Calculated properties

1. Pt₃S₂ (R3̄m, #166): vdW-DF-cx calculated density 10.59 g/cm^3, formation energy ΔE_cp relative to the most competing phases 546 meV per atom, N(E_F) 0.65 per eV per atom
2. β-GaSe (P63/mmc): vdW-DF-cx calculated density 5.06 g/cm^3, formation energy ΔE_cp relative to the most competing phases -67 meV per atom; vs experiment: density 5.03 g/cm³ (hexagonal)
3. Zn₃Ge₂ (R3̄c, #167): DFT-r2SCAN calculated density 6.45 g/cm^3, formation energy ΔE_cp relative to the most competing phases 199 meV per atom, atomisation energy per atom 2.24 eV per atom, N(E_F) 0.29 per eV per atom
4. Nb4Pb3Te (P4/nmm): r2SCAN+rVV10 calculated density 9.67 g/cm^3, formation energy ΔE_cp relative to the most competing phases 30 meV per atom, atomisation energy per atom 4.94 eV per atom, N(E_F) 0.72 per eV per atom
5. Li₂CaAg₄ (I4/mmm, #139): DFT-r2SCAN calculated density 6.01 g/cm^3, formation energy ΔE_cp relative to the most competing phases 9 meV per atom, atomisation energy per atom 2.60 eV per atom, N(E_F) 0.34 per eV per atom
6. TaReSi4 (P4/mmm): DFT-r2SCAN calculated density 9.73 g/cm^3, formation energy ΔE_cp relative to the most competing phases 74 meV per atom, atomisation energy per atom 6.04 eV per atom, N(E_F) 0.22 per eV per atom
7. ScMg₃Pt₄ (Pmma, #51): DFT-r2SCAN calculated density 11.60 g/cm^3, formation energy ΔE_cp relative to the most competing phases 7 meV per atom, atomisation energy per atom 5.00 eV per atom, N(E_F) 0.31 per eV per atom
8. GeTe (P2₁3, #198), ISPIN = 1: DFT-r2SCAN calculated density 5.50 g/cm^3, atomisation energy per atom 3.06 eV per atom; vs experiment: GeTe (R3m): density 6.14 g/cm³, cohesive energy 589 kJ/mol, or 3.05 eV per atom (heats of formation)
9. Ba₂GeTe (Cmcm, #63): r2SCAN+rVV10 calculated density 5.12 g/cm^3, formation energy ΔE_cp relative to the most competing phases 64 meV per atom, atomisation energy per atom 4.12 eV per atom, N(E_F) 0.11 per eV per atom
10. Mn₃Ir (P6₃/mmc, #194): DFT-r2SCAN calculated density 10.49 g/cm^3, formation energy ΔE_cp relative to the most competing phases 28 meV per atom, atomisation energy per atom 4.54 eV per atom, N(E_F) 0.51 per eV per atom; vs experiment: Mn3Ir (L12 (AuCu3 type), Pm-3m): density 11070 kg/m³, or 11.07 g/cm³
11. AgMg₂InSe₄ (Cm, #8): r2SCAN+rVV10 calculated density 4.56 g/cm^3, formation energy ΔE_cp relative to the most competing phases 36 meV per atom, atomisation energy per atom 3.48 eV per atom
12. ZnBe2Te3 (P63mc): DFT-r2SCAN calculated density 5.25 g/cm^3, formation energy ΔE_cp relative to the most competing phases 26 meV per atom, atomisation energy per atom 3.12 eV per atom